Relaxed structures from a DFT study of the reaction NH2* + H2O → OH* + NH3 (surface group's replacement) on amorphous Si2N2O with 1.7 NH2, 3.4 OH and 3.4 NH per nm²

They can include metastable forms, forms that only their symmetry keeps from distorting, and reference structures, such as a clean host or a free molecule. Many lattices were held, and may come from another functional. Learned potentials proposed many of the starting structures, and made any amorphous part.

A slab (23 H, 37 N, 19 O and 35 Si atoms), relaxed in r2SCAN+rVV10 with the first 43 atoms held:
114
Lattice="10.922 0 0 0.0679 10.7905 0 0 0 25" pbc="T T F"
H 0.708 9.594 6
H 10.115 7.177 6.79
N 0.896 10.101 6.853
H 7.609 5.787 6.981
H 4.85 7.588 7.139
H 3.106 3.447 7.18
H 0.412 4.178 7.151
H 6.426 8.573 7.28
H 3.903 5.499 7.486
H 7.761 3.693 7.649
O 9.733 1.228 7.785
H 4.053 0.94 7.923
N 7.094 8.241 7.956
Si 10.594 10.637 7.956
N 2.712 3.195 8.079
Si 4.576 6.609 8.206
Si 7.427 6.565 8.23
Si 10.137 7.73 8.165
N 9.49 9.339 8.226
N 7.232 0.273 8.261
Si 1.631 9.395 8.302
H 3.095 9.39 8.338
N 7.762 3.069 8.437
Si 1.142 3.917 8.402
H 6.286 0.528 8.525
Si 8.35 1.501 8.583
N 0.922 7.84 8.628
Si 3.59 1.934 8.909
Si 7.85 9.495 8.861
N 6.018 6.035 9.082
N 8.939 6.819 9.06
N 0.775 10.541 9.269
N 3.588 7.161 9.469
O 0.424 2.97 9.571
N 1.164 5.246 9.554
Si 1.85 6.815 9.665
O 4.874 2.335 9.835
O 2.588 1.441 10.069
Si 8.107 3.356 10.133
N 8.503 1.684 10.305
N 9.365 4.446 10.44
Si 9.002 6.091 10.548
Si 0.161 4.258 10.594
Si 1.457 0.441 10.607
N 7.653 9.658 10.613
Si 6.164 5.467 10.731
N 6.687 3.829 10.955
Si 3.834 7.175 11.188
Si 7.765 0.539 11.256
Si 5.566 2.566 11.289
O 10.336 6.61 11.289
N 2.103 7.257 11.347
O 2.452 10.037 11.271
N 7.525 6.313 11.394
O 4.796 5.889 11.5
N 0.426 1.041 11.881
N 6.266 1.109 11.972
O 4.392 8.371 12.141
Si 1.808 8.781 12.066
N 0.137 9.109 12.07
O 4.582 3.36 12.286
N 0.416 4.02 12.32
Si 7.958 9.213 12.325
N 8.797 10.731 12.537
Si 10.43 7.64 12.551
Si 10.464 10.613 12.675
Si 0.82 2.419 12.864
Si 8.013 6.428 13.034
N 8.833 7.924 12.98
N 2.439 2.227 13.317
N 6.632 9.332 13.421
Si 5.92 0.175 13.454
Si 3.663 3.374 13.587
Si 10.746 5.069 13.715
N 0.367 6.736 13.697
N 2.31 8.674 13.717
Si 3.984 8.974 13.659
N 4.305 10.684 13.747
N 8.983 5.154 13.757
O 3.177 4.826 14.092
O 10.886 2.146 14.256
N 6.884 6.464 14.3
O 10.72 10.467 14.305
Si 3.234 1.125 14.401
O 6.596 1.003 14.709
O 6.715 3.714 14.664
Si 6.444 8.107 14.724
Si 1.377 7.664 14.775
N 4.348 2.422 14.872
Si 7.664 5.013 14.917
N 4.775 8.219 14.956
N 0.626 4.555 15.137
Si 0.327 0.881 15.224
Si 6.005 2.393 15.313
H 4.243 7.486 15.424
N 2.01 0.679 15.511
Si 2.253 5.009 15.461
H 10.827 9.129 15.468
H 0.295 3.731 15.612
N 2.355 6.676 15.784
O 0.498 8.483 15.882
O 7.303 8.546 16.045
H 2.275 10.746 16.196
H 7.999 7.946 16.328
H 3.32 3.349 16.412
O 8.09 5.064 16.481
H 9.553 0.806 16.652
O 10.503 0.959 16.657
O 2.844 4.145 16.704
H 2.19 6.907 16.759
N 6.364 2.419 16.994
H 7.847 4.267 16.976
H 6.461 1.518 17.445
H 5.796 3.018 17.581

A slab (23 H, 37 N, 19 O and 35 Si atoms), relaxed in r2SCAN+rVV10 with the first 43 atoms held:
114
Lattice="10.922 0 0 0.0679 10.7905 0 0 0 25" pbc="T T F"
H 0.708 9.594 6
H 10.115 7.177 6.79
N 0.896 10.101 6.853
H 7.608 5.787 6.981
H 4.85 7.588 7.139
H 3.106 3.447 7.18
H 0.412 4.178 7.15
H 6.426 8.573 7.28
H 3.903 5.499 7.486
H 7.761 3.693 7.649
O 9.733 1.228 7.785
H 4.053 0.94 7.923
N 7.094 8.241 7.956
Si 10.594 10.637 7.956
N 2.712 3.195 8.079
Si 4.576 6.609 8.206
Si 7.427 6.565 8.23
Si 10.137 7.73 8.165
N 9.49 9.339 8.226
N 7.232 0.273 8.261
Si 1.631 9.395 8.302
H 3.095 9.39 8.338
N 7.762 3.068 8.436
Si 1.142 3.917 8.402
H 6.286 0.528 8.525
Si 8.35 1.5 8.583
N 0.922 7.84 8.628
Si 3.59 1.934 8.909
Si 7.85 9.495 8.861
N 6.018 6.035 9.082
N 8.939 6.819 9.06
N 0.775 10.541 9.269
N 3.588 7.161 9.469
O 0.424 2.97 9.571
N 1.164 5.246 9.554
Si 1.85 6.815 9.665
O 4.874 2.335 9.835
O 2.588 1.441 10.069
Si 8.107 3.356 10.133
N 8.503 1.684 10.304
N 9.365 4.446 10.44
Si 9.002 6.091 10.548
Si 0.161 4.258 10.594
Si 1.458 0.44 10.607
N 7.652 9.657 10.613
Si 6.162 5.465 10.728
N 6.686 3.827 10.955
Si 3.834 7.175 11.188
Si 7.765 0.536 11.253
Si 5.567 2.564 11.291
O 10.338 6.605 11.29
N 2.103 7.255 11.347
O 2.452 10.035 11.269
N 7.522 6.309 11.385
O 4.794 5.886 11.497
N 0.432 1.041 11.884
N 6.264 1.105 11.963
O 4.393 8.372 12.142
Si 1.805 8.781 12.065
N 0.133 9.108 12.064
O 4.603 3.357 12.311
N 0.42 4.018 12.323
Si 7.958 9.214 12.326
Si 10.422 7.642 12.548
N 8.798 10.732 12.534
Si 10.465 10.612 12.673
Si 0.83 2.416 12.87
Si 7.997 6.418 13.027
N 8.824 7.916 12.97
N 2.449 2.228 13.329
N 6.637 9.34 13.43
Si 5.923 0.183 13.452
Si 3.675 3.372 13.608
Si 10.746 5.076 13.707
N 0.363 6.744 13.699
N 2.307 8.682 13.716
Si 3.984 8.977 13.66
N 8.984 5.162 13.753
N 4.31 10.686 13.754
O 3.177 4.82 14.112
O 10.904 2.143 14.269
N 6.86 6.45 14.277
O 10.724 10.461 14.3
Si 3.241 1.125 14.415
O 6.604 1.033 14.685
Si 6.445 8.098 14.712
Si 1.372 7.674 14.774
N 4.357 2.422 14.894
O 6.754 3.75 14.878
Si 7.714 5.063 14.976
N 4.773 8.214 14.951
Si 0.332 0.864 15.228
N 0.601 4.575 15.153
Si 6.006 2.39 15.359
H 4.244 7.466 15.4
N 2.015 0.664 15.516
H 0.329 3.681 15.536
Si 2.241 5.013 15.471
H 10.775 9.09 15.509
N 2.348 6.681 15.779
O 0.494 8.476 15.897
O 7.351 8.509 16.012
H 2.28 10.724 16.193
H 3.375 3.415 16.486
H 7.758 7.757 16.463
N 8.277 5.277 16.561
H 9.553 0.788 16.652
O 10.504 0.938 16.659
O 2.794 4.153 16.729
H 9.258 5.486 16.694
H 2.212 6.923 16.756
O 6.256 2.35 16.972
H 7.925 4.679 17.297
H 6.075 1.522 17.425

A slab (23 H, 37 N, 19 O and 35 Si atoms), relaxed in r2SCAN+rVV10 with the first 43 atoms held:
114
Lattice="10.922 0 0 0.0679 10.7905 0 0 0 25" pbc="T T F"
H 0.708 9.594 6
H 10.115 7.177 6.79
N 0.896 10.101 6.853
H 7.609 5.787 6.981
H 4.85 7.588 7.139
H 3.106 3.447 7.18
H 0.412 4.178 7.151
H 6.426 8.573 7.28
H 3.903 5.499 7.486
H 7.761 3.693 7.649
O 9.733 1.228 7.785
H 4.053 0.94 7.923
N 7.094 8.241 7.956
Si 10.594 10.637 7.956
N 2.712 3.195 8.079
Si 4.576 6.609 8.206
Si 7.427 6.565 8.23
Si 10.137 7.73 8.165
N 9.49 9.339 8.226
N 7.232 0.273 8.261
Si 1.631 9.395 8.302
H 3.095 9.39 8.338
N 7.762 3.069 8.437
Si 1.142 3.917 8.402
H 6.286 0.528 8.525
Si 8.35 1.501 8.583
N 0.922 7.84 8.628
Si 3.59 1.934 8.909
Si 7.85 9.495 8.861
N 6.018 6.035 9.082
N 8.939 6.819 9.06
N 0.775 10.541 9.269
N 3.588 7.161 9.469
O 0.424 2.97 9.571
N 1.164 5.246 9.554
Si 1.85 6.815 9.665
O 4.874 2.335 9.835
O 2.588 1.441 10.069
Si 8.107 3.356 10.133
N 8.503 1.684 10.305
N 9.365 4.446 10.44
Si 9.002 6.091 10.548
Si 0.161 4.258 10.594
Si 1.456 0.44 10.608
N 7.653 9.661 10.611
Si 6.165 5.467 10.732
N 6.687 3.829 10.955
Si 3.832 7.171 11.186
Si 7.767 0.539 11.258
Si 5.566 2.568 11.288
O 10.336 6.607 11.292
N 2.102 7.255 11.346
O 2.451 10.036 11.271
N 7.525 6.31 11.398
O 4.796 5.887 11.499
N 0.424 1.039 11.881
N 6.269 1.115 11.978
O 4.394 8.369 12.134
Si 1.806 8.78 12.065
N 0.136 9.108 12.069
O 4.576 3.36 12.279
N 0.42 4.022 12.319
Si 7.96 9.21 12.317
N 8.795 10.729 12.539
Si 10.429 7.641 12.553
Si 10.464 10.611 12.68
Si 0.818 2.419 12.862
Si 8.016 6.423 13.041
N 8.831 7.922 12.974
N 2.437 2.224 13.315
Si 5.916 0.168 13.445
N 6.627 9.328 13.405
Si 3.663 3.37 13.583
Si 10.751 5.072 13.718
N 0.365 6.743 13.707
N 2.311 8.672 13.714
Si 3.985 8.967 13.652
N 4.303 10.677 13.74
N 8.989 5.152 13.756
O 3.184 4.82 14.093
O 10.885 2.144 14.254
N 6.89 6.453 14.313
O 10.713 10.463 14.309
Si 3.231 1.116 14.392
O 6.724 3.699 14.643
O 6.589 0.972 14.731
Si 6.447 8.095 14.706
Si 1.381 7.668 14.781
N 4.353 2.409 14.859
Si 7.679 5.001 14.926
N 4.776 8.205 14.945
N 0.636 4.553 15.135
Si 0.329 0.877 15.219
Si 6.007 2.389 15.3
H 4.241 7.466 15.402
N 2.012 0.659 15.5
Si 2.26 5.008 15.461
H 0.293 3.743 15.626
H 10.769 9.057 15.558
N 2.368 6.675 15.779
O 0.543 8.49 15.916
O 7.379 8.498 15.987
H 2.268 10.69 16.148
H 7.375 9.434 16.205
H 3.314 3.342 16.427
O 8.119 4.969 16.482
H 9.558 1.062 16.648
O 10.517 0.992 16.658
O 2.851 4.148 16.708
H 2.201 6.904 16.755
H 7.845 4.16 16.94
N 6.371 2.439 16.983
H 6.382 1.558 17.479
H 5.85 3.108 17.539
